First-principles data

Crystal  Case  Functional  Remark  Result
amorphous Si3N4 with 4.3 NH2 and 4.3 NH per nm²  reaction N-H* + HfCp(NMe2)3 → N-Hf(C5H5)(NMe2)2* + HNMe2 (HfCp(NMe2)3 = (cyclopentadienyl)tris(dimethylamido)hafnium) at a full inhibitor layer of acetic acid (bound by AcOH + NH2* → C2H3O2* + NH3; 4.3 per nm²), 1.16 nm² cell, gas at 10 Pa  transition-state theory on r2SCAN+rVV10  not checked against measurements; a spectator ligand has slipped on or left its metal; from a constrained structure, not a true saddle; its edge-sharing tetrahedra may be unusually reactive; one patch of a glass that a learned potential made; the slab has a lower form; with estimated vibrations  log10 of the net rate per site in s⁻¹, ignoring competing reactions (150 °C) -20.6; log10 of the net rate per site in s⁻¹, ignoring competing reactions (250 °C) -17.5; log10 of the net rate per site in s⁻¹, ignoring competing reactions (350 °C) -15.4
bare W(110)  reaction HfCp2Me2 → Hf(C5H5)2Me* + Me* (HfCp2Me2 = bis(cyclopentadienyl)dimethylhafnium) at a full inhibitor layer of acetylacetone (enol) (bound by Hacac → C5H7O2* + ½ H2; 2.7 per nm²), 1.48 nm² cell, gas at 10 Pa  transition-state theory on r2SCAN+rVV10  not checked against measurements; a product has no bond to the surface, and might desorb; from a constrained structure, not a true saddle; other bonds change too; the inhibitors move aside, over an unknown barrier; with estimated vibrations  log10 of the net rate per site in s⁻¹, ignoring competing reactions (150 °C) -26.5; log10 of the net rate per site in s⁻¹, ignoring competing reactions (250 °C) -22.2; log10 of the net rate per site in s⁻¹, ignoring competing reactions (350 °C) -19.3
bare Ru(0001)  reaction Hf(NMe2)4 → Hf(NMe2)3* + NMe2* (Hf(NMe2)4 = tetrakis(dimethylamido)hafnium) at a full inhibitor layer of acetic acid (bound by AcOH → C2H3O2* + ½ H2; 7.6 per nm²), 1.57 nm² cell, gas at 10 Pa  transition-state theory on r2SCAN+rVV10  not checked against measurements; from a constrained structure, not a true saddle; the final products' energy is unknown; the inhibitors move aside, over an unknown barrier; with estimated vibrations  log10 of the net rate per site in s⁻¹, ignoring competing reactions (150 °C) -58.2; log10 of the net rate per site in s⁻¹, ignoring competing reactions (250 °C) -48.3; log10 of the net rate per site in s⁻¹, ignoring competing reactions (350 °C) -41.6
amorphous SiO2 with 4.1 OH/nm²  reaction C5H13O2Si* + H* → C3H8 + C2H6O2Si* at a full inhibitor layer of trimethoxy(propyl)silane (bound by Si(nPr)(OMe)3 + H* → SiC5H13O2* + CH4O; 2.8 per nm²), 1.45 nm² surface unit cell  transition-state theory on r2SCAN+rVV10  this method missed its lab check on layers' densities and losses; a higher saddle may lie on the way; one patch of a glass that a learned potential made; the loss may only thin the layer; the slab has a lower form  log10 of the net rate per site in s⁻¹, ignoring competing reactions (150 °C) -17.2; log10 of the net rate per site in s⁻¹, ignoring competing reactions (250 °C) -11.5; log10 of the net rate per site in s⁻¹, ignoring competing reactions (350 °C) -7.6; log10 of the net rate per site in s⁻¹, ignoring competing reactions (450 °C) -4.8
amorphous MoO3 with 4.1 OH per nm² (a model of molybdenum's native oxide)  reaction RuO4 → RuO4 (which only trades O with the surface, and is left with no bond to it), 1.46 nm² cell, gas at 10 Pa  transition-state theory on HSE06-D3(BJ)//r2SCAN+rVV10  r2SCAN+rVV10 missed its lab check on sticking probabilities; a product has no bond to the surface, and might desorb; an upper limit; from a constrained structure, not a true saddle; one patch of a glass that a learned potential made; the product can fall back, so it assumes a further step that takes 1 s; with estimated vibrations  log10 of the net rate per site in s⁻¹, ignoring competing reactions (150 °C) -11.7; log10 of the net rate per site in s⁻¹, ignoring competing reactions (250 °C) -9.2; log10 of the net rate per site in s⁻¹, ignoring competing reactions (350 °C) -9.0; log10 of the net rate per site in s⁻¹, ignoring competing reactions (450 °C) -9.3
Cu2O(100) with a bridging OH density of 5.6 nm⁻², as a model of the native oxide on Cu  reaction O-H* + Ru(tmm)(CO)3 → O-Ru(CO)3(tmm·H)* (Ru(tmm)(CO)3 = tricarbonyl(trimethylenemethane)ruthenium) at a full inhibitor layer of aniline (bound by aniline + OH* → C6H6N* + H2O; 4.2 per nm²), cell footprint 1.43 nm², gas pressure set to 10 Pa  transition-state theory on rev-vdW-DF2//r2SCAN+rVV10  not checked against measurements; from a constrained structure, not a true saddle; the final products' energy is unknown; with estimated vibrations  log10 of the net rate per site in s⁻¹, ignoring competing reactions (150 °C) -47.2; log10 of the net rate per site in s⁻¹, ignoring competing reactions (250 °C) -38.3; log10 of the net rate per site in s⁻¹, ignoring competing reactions (350 °C) -32.3
pristine (100) surface of TiN  reaction [C4H9S]* + HfCl4 → Cl* + [C4H9S]HfCl3 at a full inhibitor layer of butanethiol (bound by BuSH → C4H9S* + ½ H2; 5.6 per nm²), less one molecule per cell,, cell footprint 1.78 nm², gas pressure set to 10 Pa  transition-state theory on rev-vdW-DF2//r2SCAN+rVV10  not checked against measurements; from a constrained structure, not a true saddle; in the adsorbed product the ligand only bridges to the surface; other bonds change too; the constraint may raise the top; the products lie above the transition state; the reference layer relaxed to a lower form; the separated products may be too high; with estimated vibrations  log10 of the net rate per site in s⁻¹, ignoring competing reactions (150 °C) -11.4; log10 of the net rate per site in s⁻¹, ignoring competing reactions (250 °C) -9.4; log10 of the net rate per site in s⁻¹, ignoring competing reactions (350 °C) -8.1
amorphous Al2O3 with 7.2 OH per nm²  reaction O-H* + Ru(EtCp)(NC4H4) → O-Ru(EtCp)* + pyrrole (Ru(EtCp)(NC4H4) = (ethylcyclopentadienyl)(pyrrolyl)ruthenium), 1.11 nm² cell, gas at 10 Pa  transition-state theory on HSE06-D3(BJ)//r2SCAN+rVV10  r2SCAN+rVV10 missed its lab check on sticking probabilities; a lower path may exist; one patch of a glass that a learned potential made; the slab has a lower form  log10 of the net rate per site in s⁻¹, ignoring competing reactions (150 °C) -9.3; log10 of the net rate per site in s⁻¹, ignoring competing reactions (250 °C) -4.9; log10 of the net rate per site in s⁻¹, ignoring competing reactions (350 °C) -1.9; log10 of the net rate per site in s⁻¹, ignoring competing reactions (450 °C) -1.1
Cu(111) (clean surface)  reaction [C3H7Cl2Si]* + HfCp(NMe2)3 → NMe2* + [C3H7Cl2Si]Hf(C5H5)(NMe2)2* (HfCp(NMe2)3 = (cyclopentadienyl)tris(dimethylamido)hafnium) at a full inhibitor layer of trichloro(propyl)silane (bound by Si(nPr)Cl3 → SiC3H7Cl2* + Cl*; 2.0 per nm²), cell footprint 1.48 nm², gas pressure set to 10 Pa  transition-state theory on r2SCAN+rVV10  not checked against measurements; a product has no bond to the surface, and might desorb; an unconfirmed saddle; other bonds change too; the product can fall back, so it assumes a further step that takes 1 s; with estimated vibrations  log10 of the net rate per site in s⁻¹, ignoring competing reactions (150 °C) -11.6; log10 of the net rate per site in s⁻¹, ignoring competing reactions (250 °C) -10.0; log10 of the net rate per site in s⁻¹, ignoring competing reactions (350 °C) -9.9
amorphous WO3 with 4.1 OH per nm² (a model of tungsten's native oxide)  reaction Ru(tmm)(CO)3 → Ru(tmm)(CO)2* + CO (Ru(tmm)(CO)3 = tricarbonyl(trimethylenemethane)ruthenium) at a full inhibitor layer of butylphosphonic acid (bound by BuPO3H2 + OH* → PC4H10O3* + H2O; 1.4 per nm²), 1.46 nm² cell, gas at 10 Pa  transition-state theory on r2SCAN+rVV10  not checked against measurements; an unconfirmed saddle; one patch of a glass that a learned potential made; with estimated vibrations  log10 of the net rate per site in s⁻¹, ignoring competing reactions (150 °C) -12.8; log10 of the net rate per site in s⁻¹, ignoring competing reactions (250 °C) -10.5; log10 of the net rate per site in s⁻¹, ignoring competing reactions (350 °C) -8.9
amorphous Ta2O5 with 4.7 OH/nm²  reaction O-H* + Ru(acac)3 → O-Ru(acac)2* + Hacac (Ru(acac)3 = tris(acetylacetonato)ruthenium), cell footprint 1.27 nm², gas pressure set to 10 Pa  transition-state theory on optB88-vdW//r2SCAN+rVV10  r2SCAN+rVV10 missed its lab check on sticking probabilities; crowded by its periodic images; one patch of a glass that a learned potential made; the slab has a lower form  log10 of the net rate per site in s⁻¹, ignoring competing reactions (150 °C) -6.6; log10 of the net rate per site in s⁻¹, ignoring competing reactions (250 °C) -2.8; log10 of the net rate per site in s⁻¹, ignoring competing reactions (350 °C) -1.4; log10 of the net rate per site in s⁻¹, ignoring competing reactions (450 °C) -1.7
Si0.5Ge0.5(100)-(2×1), with one H on each dimer atom  reaction AsH3 → AsH2* + H* (opening one of the surface's Si-Ge bonds), 1.22 nm² cell, gas at 10 Pa  transition-state theory on r2SCAN+rVV10  this method missed its lab check on sticking probabilities; one random arrangement of the alloy  log10 of the net rate per site in s⁻¹, ignoring competing reactions (150 °C) -18.7; log10 of the net rate per site in s⁻¹, ignoring competing reactions (250 °C) -14.9; log10 of the net rate per site in s⁻¹, ignoring competing reactions (350 °C) -12.3; log10 of the net rate per site in s⁻¹, ignoring competing reactions (450 °C) -10.4
amorphous TiO2 with 4.1 OH/nm²  reaction BuPO3H2 → O2P(OH)Bu* + H* (by O-H scission; BuPO3H2 = butylphosphonic acid), cell footprint 1.46 nm², gas pressure set to 10 Pa  transition-state theory on HSE06-D3(BJ)//r2SCAN+rVV10  r2SCAN+rVV10 missed its lab check on sticking probabilities; one patch of a glass that a learned potential made; the product can fall back, so it assumes a further step that takes 1 s  log10 of the net rate per site in s⁻¹, ignoring competing reactions (150 °C) 1.0; log10 of the net rate per site in s⁻¹, ignoring competing reactions (250 °C) 0.8; log10 of the net rate per site in s⁻¹, ignoring competing reactions (350 °C) 0.7; log10 of the net rate per site in s⁻¹, ignoring competing reactions (450 °C) -0.5
pristine (110) surface of NiAl  reaction MoO2Cl2 → MoO2Cl* + Cl*, cell footprint 0.92 nm², gas pressure set to 10 Pa  transition-state theory on rev-vdW-DF2//r2SCAN+rVV10  this method missed its lab check on sticking probabilities; a higher saddle may lie on the way; a structure isn't fully relaxed; the product can fall back, so it assumes a further step that takes 1 s  log10 of the net rate per site in s⁻¹, ignoring competing reactions (150 °C) -0.1; log10 of the net rate per site in s⁻¹, ignoring competing reactions (250 °C) 0.0; log10 of the net rate per site in s⁻¹, ignoring competing reactions (350 °C) 0.1; log10 of the net rate per site in s⁻¹, ignoring competing reactions (450 °C) 0.2
amorphous InGaZnO4 with 6.9 OH/nm²  reaction [C4H9S]* + Hf(NMe2)4 → NMe2* + [C4H9S]Hf(NMe2)3 (Hf(NMe2)4 = tetrakis(dimethylamido)hafnium) at a full inhibitor layer of butanethiol (bound by BuSH + OH* → C4H9S* + H2O; 5.2 per nm²), cell footprint 1.16 nm², gas pressure set to 10 Pa  transition-state theory on HSE06-D3(BJ)//r2SCAN+rVV10  not checked against measurements; a higher saddle may lie on the way; from a constrained structure, not a true saddle; one patch of a glass that a learned potential made; the separated products may be too high; the slab has a lower form; with estimated vibrations  log10 of the net rate per site in s⁻¹, ignoring competing reactions (150 °C) -28.7; log10 of the net rate per site in s⁻¹, ignoring competing reactions (250 °C) -24.3; log10 of the net rate per site in s⁻¹, ignoring competing reactions (350 °C) -21.3
amorphous HfO2 with 6.7 OH per nm²  reaction C3H9Si* + H2O → C3H10OSi + H* at a full inhibitor layer of hexamethyldisilazane (bound by SiMe3(NHSiMe3) + H* → SiC3H9* + SiC3H11N; 2.5 per nm²), 1.19 nm² cell, gas at 10 Pa  transition-state theory on r2SCAN+rVV10  this method missed its lab check on layers' densities and losses; one patch of a glass that a learned potential made; with estimated vibrations  log10 of the net rate per site in s⁻¹, ignoring competing reactions (150 °C) -13.1; log10 of the net rate per site in s⁻¹, ignoring competing reactions (250 °C) -10.5; log10 of the net rate per site in s⁻¹, ignoring competing reactions (350 °C) -8.8; log10 of the net rate per site in s⁻¹, ignoring competing reactions (450 °C) -7.5
w-CoO(0001) with a bridging OH density of 5.7 × 10¹⁴ cm⁻² (Co native oxide model)  reaction O-H* + Ru(tmm)(CO)3 → O-Ru(CO)3(tmm·H)* (Ru(tmm)(CO)3 = tricarbonyl(trimethylenemethane)ruthenium) at a full inhibitor layer of acetic acid (bound by AcOH + OH* → C2H3O2* + H2O; 5.7 per nm²), less one molecule per cell,, cell footprint 1.40 nm², gas pressure set to 10 Pa  transition-state theory on r2SCAN+rVV10  not checked against measurements; a higher saddle may lie on the way; an unconfirmed saddle; other bonds change too; with estimated vibrations  log10 of the net rate per site in s⁻¹, ignoring competing reactions (150 °C) -11.7; log10 of the net rate per site in s⁻¹, ignoring competing reactions (250 °C) -9.7; log10 of the net rate per site in s⁻¹, ignoring competing reactions (350 °C) -8.3
Pt(111) (clean surface)  reaction MoO2Cl2 → MoO2Cl* + Cl* at a full inhibitor layer of butanethiol (bound by BuSH → C4H9S* + ½ H2; 5.4 per nm²), cell footprint 1.67 nm², gas pressure set to 10 Pa  transition-state theory on optB88-vdW//r2SCAN+rVV10  not checked against measurements; from a constrained structure, not a true saddle; the product can fall back, so it assumes a further step that takes 1 s; the top may be a constrained point on the way into the layer; with estimated vibrations  log10 of the net rate per site in s⁻¹, ignoring competing reactions (250 °C) -21.9; log10 of the net rate per site in s⁻¹, ignoring competing reactions (400 °C) -19.9; log10 of the net rate per site in s⁻¹, ignoring competing reactions (550 °C) -18.6
amorphous Si2N2O with 1.7 NH2, 3.4 OH and 3.4 NH per nm²  reaction AsH3 → AsH2* + H* (with the H going to the surface's N or O, opening one of the surface's Si-N bonds), 1.18 nm² cell, gas at 10 Pa  transition-state theory on optB88-vdW//r2SCAN+rVV10  r2SCAN+rVV10 missed its lab check on sticking probabilities; its edge-sharing tetrahedra may be unusually reactive; one patch of a glass that a learned potential made; the product can fall back, so it assumes a further step that takes 1 s; the slab has a lower form  log10 of the net rate per site in s⁻¹, ignoring competing reactions (150 °C) -17.6; log10 of the net rate per site in s⁻¹, ignoring competing reactions (250 °C) -14.1; log10 of the net rate per site in s⁻¹, ignoring competing reactions (350 °C) -11.8; log10 of the net rate per site in s⁻¹, ignoring competing reactions (450 °C) -11.4
bare TiSi2(001) in the C54 phase  reaction RuCpEt(CO)2 → C9H9O2Ru* + H* (by C-H scission; RuCpEt(CO)2 = dicarbonyl(cyclopentadienyl)(ethyl)ruthenium), cell footprint 1.57 nm², gas pressure set to 10 Pa  transition-state theory on r2SCAN+rVV10  this method missed its lab check on sticking probabilities; assumes that the H is carried off; includes a rearrangement of the surface; the adsorbed molecule has a nearly broken bond; the product is barely a minimum; the slab has a lower form; with estimated vibrations  log10 of the net rate per site in s⁻¹, ignoring competing reactions (150 °C) 3.2; log10 of the net rate per site in s⁻¹, ignoring competing reactions (250 °C) 4.1; log10 of the net rate per site in s⁻¹, ignoring competing reactions (350 °C) 4.1; log10 of the net rate per site in s⁻¹, ignoring competing reactions (450 °C) 4.1